DD-PBE0 on HSE06 geometries run on diamond cubic Si (Fd-3m), Cd on Si's site, charge 0, spin 1, about C3v symmetry, nucleus: Si with 3 Si at 2.31 to 2.34 Å and 1 Cd at 2.57 Å, with the most spin, mean of 3 alike (remark: the ground state is unsure; the isotropic part lacks core polarization) finished: ²⁹Si Fermi contact term = -30.3 MHz, b(²⁹Si) (A∥ = a + 2b) = -15.2 MHz
DD-PBE0 on HSE06 geometries run on 4H-SiC, N–N complex (Nᵢ–Nᵢ), 4H polytype, charge -1, spin 1/2, about C1 symmetry, nucleus: Si with 4 C at 1.84 to 1.89 Å, 2.52 Å from the atom with the most spin (remark: this charge is never the stable one; the isotropic part lacks core polarization) finished: ²⁹Si Fermi contact term = -92.4 MHz, b(²⁹Si) (A∥ = a + 2b) = -9.22 MHz
PBEsol on HSE06 geometries run on beta-Si₃N₄, Pt in an interstitial position, charge +1, spin 1/2, about Ci symmetry, nucleus: Si with 4 N at 1.71 to 1.77 Å, 2.82 Å from the atom with the most spin, mean of 2 alike (remark: the isotropic part lacks core polarization) finished: ²⁹Si Fermi contact term = 1.81 MHz, b(²⁹Si) (A∥ = a + 2b) = -0.51 MHz
HSE06 hybrid DFT run on alpha-quartz SiO2 (P3221), Al on Si's site next to N on O's site, charge 0, spin 1, about C1 symmetry, nucleus: Si with 3 O at 1.59 Å and 1 N at 1.77 Å, 1.77 Å from the atom with the most spin (remark: the isotropic part lacks core polarization) finished: ²⁹Si Fermi contact term = 27.3 MHz, b(²⁹Si) (A∥ = a + 2b) = -0.86 MHz